{"formula": "intermetallic MgYAl4(10-10)", "sg": "No. 164", "case": "d_slab = 4.8 Å", "xc": "DFT-HSE06", "work function [eV]": 3.55}
{"formula": "intermetallic ScCoCuIn(110)", "sg": "No. 216", "case": "d_slab = 8.8 Å", "xc": "N12", "work function [eV]": 3.62}
{"formula": "nickel antimonide (Ni3Sb)", "sg": "No. 139", "case": "(100)-oriented surface, d_slab = 3.7 Å", "xc": "DFT (LDA)", "work function [eV]": 4.65}
{"formula": "intermetallic FeRh2Al3(110)", "sg": "No. 123", "case": "d_slab = 4.1 Å", "xc": "DFT-PBEsol", "work function [eV]": 4.70}
{"formula": "YSc2ZrSb2", "sg": "I4mm", "case": "(100) surface, 4.2 Å film", "xc": "SCAN+rVV10", "work function [eV]": 3.48}
{"formula": "intermetallic CaMg2Cu4", "case": "(100)-cut slab, film thickness ~13 Å, plane indexed on the ordered lattice, Ag replacing the outermost Cu atoms", "xc": "DFT-HSE06", "work function [eV]": 3.78}
{"formula": "silver hafnium chloride (Ag2HfCl6)", "case": "neutral Hf vacancy defect (Vac_{Hf}) in a sheet, simulation box of 36 atoms", "xc": "DFT-PBEsol", "work function [eV]": 6.44}
{"formula": "intermetallic Cr4Al", "case": "(110)-cut slab, thickness ≈ 9 Å, indexed as {310} in the underlying cubic cell, Mn substituted for the outermost Cr", "xc": "DFT-PBEsol", "remark": "doubtful", "work function [eV]": 4.46}
{"formula": "intermetallic La2PdZn(110)", "sg": "No. 11", "case": "d_slab = 10.6 Å", "xc": "MS-PBEl", "work function [eV]": 3.63}
{"formula": "YGe", "sg": "Pnma", "case": "(100) surface, 15.8 Å film", "xc": "optB86b-vdW", "work function [eV]": 2.79}
{"formula": "gold tin arsenide (AuSnAs)", "case": "(11-20)-cut slab, with a thickness of about 8 Å, orientation given in the ordered crystal's own axes", "xc": "HLE17", "work function [eV]": 5.30}
{"formula": "intermetallic Zr4Co(010)", "sg": "No. 72", "case": "d_slab = 12.6 Å", "xc": "DFT-r2SCAN", "work function [eV]": 3.44}
{"formula": "Hf3TiBi2P2", "sg": "P3m1", "case": "(11-20) surface, 9.4 Å film", "xc": "DFT-HSE06", "work function [eV]": 4.19}
{"formula": "intermetallic Co3PtCu3(11-20)", "sg": "No. 160", "case": "d_slab = 5.1 Å", "xc": "DFT-r2SCAN", "work function [eV]": 4.54}
{"formula": "YSc2Pd3", "sg": "P4/mmm", "case": "(101) surface, 9.4 Å film", "xc": "DFT-HSE06", "work function [eV]": 3.38}
{"formula": "Nb2Co", "sg": "I4/mcm", "case": "(101) surface, 5.7 Å film", "xc": "HISS+SOC", "work function [eV]": 4.06}
{"formula": "intermetallic FePt2(001)", "sg": "No. 139", "case": "d_slab = 17.0 Å", "xc": "DFT-r2SCAN", "work function [eV]": 5.07}
{"formula": "FeCr2S4", "sg": "C2/m", "case": "(001) surface, 10.2 Å film", "xc": "HSEsol", "remark": "doubtful: this k-mesh is coarse for a metal", "work function [eV]": 5.24}
{"formula": "Sn2TaSSe5", "sg": "No. 8", "case": "2D sheet, N = 2 layers", "xc": "rev-vdW-DF2", "work function [eV]": 5.54}
{"formula": "intermetallic Mg2RhAl3(10-10)", "sg": "No. 194", "case": "d_slab = 4.5 Å", "xc": "DFT-r2SCAN", "work function [eV]": 3.88}
{"formula": "Te2As2Se", "case": "neutral As vacancy in a sheet, 60-atom cell", "xc": "DFT-PBEsol", "remark": "doubtful", "work function [eV]": 4.92}
{"formula": "vanadium molybdenum nitride (VMoN2)", "sg": "No. 187", "case": "(11-20)-oriented surface, d_slab = 4.2 Å", "xc": "DFT-HSE06", "work function [eV]": 4.04}
{"formula": "titanium nickel silicide (Ti2Ni3Si4)", "sg": "No. 64", "case": "(110)-oriented surface, d_slab = 9.4 Å", "xc": "DFT-PBEsol", "work function [eV]": 4.66}
{"formula": "Mg4PdAu2", "sg": "R-3m", "case": "(0001) surface, 7.3 Å film", "xc": "DFT-HSE06", "remark": "doubtful", "work function [eV]": 3.44}
{"formula": "intermetallic FePt4Pd4(110)", "sg": "No. 139", "case": "d_slab = 5.8 Å", "xc": "DFT-HSE06", "remark": "doubtful", "work function [eV]": 5.01}
{"formula": "intermetallic RhPd4(10-11)", "sg": "No. 166", "case": "d_slab = 9.4 Å", "xc": "r2SCAN+rVV10", "work function [eV]": 4.99}
{"formula": "intermetallic MgY2Au(110)", "sg": "No. 123", "case": "d_slab = 12.9 Å", "xc": "r2SCAN+D3(BJ)-ATM", "work function [eV]": 3.59}
{"formula": "TaVSi", "sg": "Pnma", "case": "(001) surface, 7.8 Å film", "xc": "HSE12s", "work function [eV]": 4.34}
{"formula": "manganese ruthenium cobalt silicide (MnRuCoSi)", "sg": "No. 216", "case": "(110)-oriented surface, d_slab = 4.0 Å", "xc": "DFT-r2SCAN", "work function [eV]": 4.51}
{"formula": "intermetallic Ca3Au2AgIn3(10-10)", "sg": "No. 189", "case": "d_slab = 20.5 Å", "xc": "r2SCAN+SOC", "work function [eV]": 3.18}
{"formula": "intermetallic IrCu3Al6", "case": "(11-20)-cut slab, thickness ≈ 8 Å", "xc": "DFT-r2SCAN", "work function [eV]": 4.72}
{"formula": "intermetallic Ca3Ni4In4(001)", "sg": "No. 217", "case": "d_slab = 7.7 Å", "xc": "DFT-PBEsol", "work function [eV]": 4.15}